CsHg2AlTe4 in P3121, temperature: 300 by r²SCAN => κL along the highest-κ direction at room temperature (r2SCAN, BTE) 0.43 W/mK, isotope-pure κph at room temperature, averaged over directions (BTE, r2SCAN) 0.35 W/mK, 4-phonon to total scattering rate ratio for heat-carrying modes (phonon BTE, r2SCAN, 300 K) 17.0 %, thermal-conductivity-weighted median phonon mean free path at room temperature from r2SCAN BTE calculations 10.1 nm, κ_lat along the a axis at room temperature from the phonon Boltzmann equation in r2SCAN 0.43 W/mK, b-axis lattice thermal conductivity at room temperature from the Boltzmann transport equation with r2SCAN 0.43 W/mK